| crystal | space group | functional | result |
|---|---|---|---|
| mercury(II) iodide nitrate | Pnma, No. 62 | r2SCAN+rVV10 | hole effective mass along [010] 3.6 mₑ; m_h* along a 10 mₑ; effective mass of holes in the c direction 11 mₑ |
| Rb3Lu(BO3)2 | P-3m1 | DFT (r2SCAN) | hole eff. mass (ab plane) 1.6 mₑ |